Pb2(BF4)F3 in P31m by DFT (r2SCAN) -> formation energy -2.7 eV per atom
KScSe2 in R-3m by r²SCAN+rVV10 -> formation energy -1.9 eV per atom
RbAlTiO4 in Pmm2 by DFT (r2SCAN) -> formation energy -3.0 eV per atom
RbAuTe in Pmma by DFT (r2SCAN) -> formation energy -0.8 eV per atom
ScZrB2C in R3m by DFT (r2SCAN) -> formation energy -0.9 eV per atom
MnAgAs in P4/nmm by r²SCAN+rVV10 -> formation energy -0.2 eV per atom
Li2AgAl5 in P4/mmm by DFT (r2SCAN) -> formation energy -0.1 eV per atom
Na2PtS2 in Cmc21 by DFT (r2SCAN) -> formation energy -1.0 eV per atom
ScMoB2 in Pnma by DFT (r2SCAN) -> formation energy -0.6 eV per atom
KCl2F in P-6m2 by hybrid DFT (HSE06) -> formation energy -1.4 eV per atom
ReB6 in P-6m2 by DFT-PBEsol -> formation energy -0.1 eV per atom
Li2CuCoO4 in R-3m by r²SCAN+U -> formation energy -1.5 eV per atom